* rhombohedral intermetallic FeCoPt5 in R3m, uniaxial [0001] strain of +1%: optPBE-vdW density of states N(E) averaged over approximately EF ± 0.2 eV 1.006 states/eV per atom, electron spin polarization in an energy window around EF -21.78 %, largest local spin magnetic moment μ_spin 2.897 μ_B
* tetragonal intermetallic MgSnBi2 in P4/mmm: HSE06 (remark: doubtful) density of states N(E) averaged over approximately EF ± 0.2 eV 0.416 states/eV per atom, average vF 9.928 10⁵ m/s
* Ti2CoCu in P4/mmm, on the lattice of Ti2CoAu: PBEsol (remark: doubtful: it relaxed to a cell whose proportions differ from the given one's by over 8%) density of states N(E) averaged over approximately EF ± 0.2 eV 1.345 states/eV per atom, average vF 2.231 10⁵ m/s, electron spin polarization in an energy window around EF 20.92 %, largest local spin magnetic moment μ_spin 0.528 μ_B
* Ta5Al in C2/m, at 3 GPa: AM05 density of states N(E) averaged over approximately EF ± 0.2 eV 0.814 states/eV per atom